Computed values

## RuRh2Pt (P4/mmm, No. 123)
r²SCAN results
PDOS(EF) of ruthenium 4d orbitals per eV per atom of Ru: 0.90
PDOS(EF) of rhodium 4d orbitals per eV per atom of Rh: 0.97
PDOS(EF) of platinum 5d orbitals per eV per atom of Pt: 0.70